Calculated properties

crystal; space group; case; theory; remark; result
ordered Mg2Hf0.25Zr0.75Pb; I4/mmm; -; PBEsol; -; "DOS within ~0.4 eV of E_F 0.501 states/eV per atom; VRH shear modulus G 45.88 GPa; polycrystalline Young's modulus (Hill) 112.4 GPa; highest Γ-point phonon frequency of the simulation cell 274.4 cm-1; mixing energy relative to Mg2HfPb and Mg2ZrPb in the P4/mmm structure -0.228 meV per atom; Hill-averaged Poisson ratio 0.225"
Hf4NiAl; P4/mcc; -; r2SCAN+rVV10; -; DOS within ~0.4 eV of E_F 1.113 states/eV per atom
Pd3In intermetallic; Pm-3m; -; AM05; -; DOS within ~0.4 eV of E_F 0.778 states/eV per atom
V3P; Pm-3n; neutral P vacancy, 32-atom cell; r2SCAN-L; doubtful: the average over energy may be far from the value at the Fermi level itself, and can even change the other way; DOS within ~0.4 eV of E_F 0.980 states/eV per atom
Cd2Au2InSn intermetallic; P-4m2; -; LDA; -; DOS within ~0.4 eV of E_F 0.354 states/eV per atom
barium palladium germanide (BaPd2Ge); P6_3/mmc; neutral vacant Pd site, 32-site supercell; AM05; -; DOS within ~0.4 eV of E_F 0.579 states/eV per atom
AgCu7 intermetallic; Cmmm; In dopant on an Ag site, 1 out of 4; HSE06; -; DOS within ~0.4 eV of E_F 0.231 states/eV per atom
HfCoAl; P31m; -; MS-PBEl; -; DOS within ~0.4 eV of E_F 0.679 states/eV per atom